Calculated properties

(110)-oriented H-LaBO₃ surface (space group P2₁/m) by r2SCAN+rVV10 → surface energy 0.8 J m⁻²
(001)-oriented tetragonal KIr₂B₂H surface (space group P4/mmm) by r2SCAN → surface energy 0.4 J m⁻²
(001)-oriented tetragonal NaAlSi surface (space group P4/nmm) by PBE → surface energy 0.2 J m⁻²
(11-21)-oriented hexagonal Ra₃ScPo₂S₃ surface (space group P6₃/mcm) by r2SCAN+rVV10 → surface energy 0.7 J m⁻²
LiZn4Po5 (space group I-4), (101) surface by r2SCAN+rVV10 → surface energy 0.3 J m⁻²
(10-12)-oriented hexagonal ScTaN₂ surface (space group P6₃/mmc) by r2SCAN → surface energy 2.5 J m⁻²
(001)-oriented tetragonal RbRhPtPb₂ surface (space group I-4m2) by PBE → surface energy 0.2 J m⁻²
CaCuN (space group P42/mmc), (001) surface by r2SCAN+rVV10 → surface energy 1.5 J m⁻²